Q: What does RPBE give for AlAs (space group F-43m) (in uniaxial strain normal to (110), lateral lattice held) (remark: not checked against measurements)?
A: The ideal strength under uniaxial strain (first maximum of the true stress) is 13.9 GPa and the nominal tensile strain at the stress maximum is 27 %.

Q: What does GGA-PBEsol give for NbAl3 (space group I4/mmm) (D022 structure, in uniaxial strain normal to (100), lateral lattice held) (remark: not checked against measurements; in r2SCAN an instability sets in before the peak)?
A: The ideal strength under uniaxial strain (first maximum of the true stress) is 29.5 GPa and the nominal tensile strain at the stress maximum is 24 %.